DFT results

According to PBE, OsAgS3 (space group R3c) (-1% biaxial strain in the (0001) plane) has a volume of 18 Å³/atom.
At the vdW-DF-C09 level, hexagonal Mn6IrPt (space group #187) ((0001) biaxial strain, ε = +1%) shows a density of states at the Fermi level of 0.777 states/eV per atom.